Calculated properties

Crystal & Symmetry & Method & Electronic contribution to the relative permittivity at the HSE06 level \\
\hline
CdAlSbS & Cc & HSE06, on the structure from r2SCAN+rVV10 & 7.88 \\
chalcopyrite MgSnAs₂ & I-42d & HSE06, on the structure from r2SCANh & 9.22 \\
Li₂W₂O₇ & P-1 & HSE06, on the structure from r2SCAN & 3.34 \\
Sr₂AlNbO₆ & Fm-3m & HSE06, on the structure from r2SCANh & 4.04 \\